Simulation summary

Compound & System & Theory & Remark & Result \\
\hline
Ge(111) with a monolayer of H (one on each outermost Ge atom) & etch step (*Ge)GeF3 → *GeF + GeF2(g) (GeF2 leaving; once the site has reacted with 2 HF), simulation cell of 1.25 nm² & transition-state theory on r²SCAN+rVV10 & this method missed its lab check on barriers & barrier-crossing rate constant at 25 °C, expressed as log10(k/s⁻¹) -4.7; barrier-crossing rate constant at 250 °C, expressed as log10(k/s⁻¹) 3.3; barrier-crossing rate constant at 600 °C, expressed as log10(k/s⁻¹) 7.5 \\
(101) face of α-cristobalite (SiO$_{2}$) bearing 4.9 single silanols (≡Si–OH) per square nanometre & reaction O-SiF3* + H2O → O-SiF2(OH)* + HF (co-reactant's ligand exchange; following O-H* + SiF4 → O-SiF3* + HF; the grafted Si is bonded to one O of the surface), in-plane supercell area of 1.63 nm² & transition-state theory on HSE06-D3(BJ)//r²SCAN+rVV10 with a CCSD(T) cluster correction & r2SCAN+rVV10 missed its lab check on barriers; a higher saddle may lie on the way & base-10 logarithm of the forward reaction rate constant (s⁻¹) from the adsorbed complex at 300 °C 2.6; base-10 logarithm of the forward reaction rate constant (s⁻¹) from the adsorbed complex at 400 °C 3.8 \\
β-Si$_{3}$N$_{4}$ (0001) surface with NH$_{2}$ and NH densities of 6.0 and 6.0 nm⁻², respectively & reaction N-H* + VO(OiPr)3 → N-VO(OiPr)2* + iPrOH (first ligand exchange), A = 1.50 nm² per surface cell & transition-state theory on rev-vdW-DF2//r²SCAN+rVV10 & r2SCAN+rVV10 missed its lab check on barriers & log10 of the surface reaction rate constant in s⁻¹, starting from the adsorbed state, at 100 °C -1.4; log10 of the surface reaction rate constant in s⁻¹, starting from the adsorbed state, at 200 °C 1.5; log10 of the surface reaction rate constant in s⁻¹, starting from the adsorbed state, at 300 °C 3.4; log10 of the surface reaction rate constant in s⁻¹, starting from the adsorbed state, at 400 °C 4.8 \\
OH/H-terminated Si$_{0.5}$Ge$_{0.5}$(100) (OH on Si and H on Ge in each dimer, alternating sides of the row) & etch step (*GeH)(*Si)2Si(OH) + HF(g) + HF(g) → (*Si)2SiF(OH) + *GeH2 + HF(g) (HF breaking the Si-Ge dimer bond, with a second HF as the proton's relay), reacting Si initially bonded to O (1.66 Å), Si (2.35 Å), Si (2.36 Å) and Ge (2.47 Å), breaking the 2.47 Å bond, cell area 1.22 nm² & transition-state theory on RPBE//r²SCAN+rVV10 & r2SCAN+rVV10 missed its lab check on barriers; a higher saddle may lie on the way; one random arrangement of the alloy & log10 k (k in s⁻¹, reaction from the adsorbed state, 25 °C) -9.2; log10 k (k in s⁻¹, reaction from the adsorbed state, 250 °C) 0.2; log10 k (k in s⁻¹, reaction from the adsorbed state, 600 °C) 5.2 \\
Si(100)-(2×1):F with one F per dimer atom & etch step (*Si)2(*SiF)SnF + HF(g) → (*Si)2SnF2 + *SiHF (HF breaking the Sn-Si dimer bond; Sn in place of the reacting Si atom), simulation cell of 1.18 nm² & transition-state theory on RPBE//r²SCAN+rVV10 & r2SCAN+rVV10 missed its lab check on barriers & log10 k (k in s⁻¹, reaction from the adsorbed state, 25 °C) -8.4 \\
hydroxylated monoclinic HfO2(-111), with 2.3 terminal OH and 2.3 bridging OH per nm² & reaction O-H* + O-AlMe(OiPr)* → (O)2Al(OiPr)* + CH4 (later ligand exchange; following O-H* + AlMe2(OiPr) → O-AlMe(OiPr)* + CH4; the grafted Al is bonded to one O and one OH of the surface), 1.31 nm² cell & transition-state theory on r²SCAN+rVV10 & this method missed its lab check on barriers & log10[k(100 °C)/s⁻¹] -8.4; log10[k(200 °C)/s⁻¹] -3.9; log10[k(300 °C)/s⁻¹] -0.9; log10[k(400 °C)/s⁻¹] 1.1 \\
hydroxylated α-Al$_{2}$O$_{3}$ (0001) with a bridging OH density of 15.3 nm⁻² & reaction O-ZrCl3* + H2O → O-ZrCl2(OH)* + HCl (co-reactant's ligand exchange; following O-H* + ZrCl4 → O-ZrCl3* + HCl; the grafted Zr is bonded to one O and two OH of the surface), in-plane supercell area of 1.37 nm² & transition-state theory on RPBE//r²SCAN+rVV10 & r2SCAN+rVV10 missed its lab check on barriers; this method's largest rise lies between other states & base-10 logarithm of the forward reaction rate constant (s⁻¹) from the adsorbed complex at 300 °C 8.9; base-10 logarithm of the forward reaction rate constant (s⁻¹) from the adsorbed complex at 400 °C 9.6 \\